1. MnFeCo$_{2}$ in No. 225, (110) facet: DFT (r2SCAN) specific surface energy 2.58 J m⁻²
2. LuGe2 in Cmcm: DFT (r2SCAN) ρ$_{calc}$ 8.88 g cm⁻³, formation energy ΔE$_{cp}$ relative to the most competing phases 8 meV per atom, cohesive energy per atom 4.62 eV per atom, D(E$_{F}$) 0.37 per eV per atom
3. B6 Co12 Pr1 in R-3m, no. 166: DFT (r2SCAN) bulk modulus K 212 GPa
4. Cs$_{24}$Cr$_{7}$MoO$_{28}$ in No. 1: r²SCAN+U mean atomic volume 23.6 Å³/atom